[r2SCAN] Ru₂Ni₄Al₃Ge₃ in I4/mmm (remark: doubtful: the cell and its end members may not have kept one structure): RuNi₂Al₃–RuNi₂Ge₃ mixing energy (P4/mmm endmembers as reference) = -25.58 meV atom⁻¹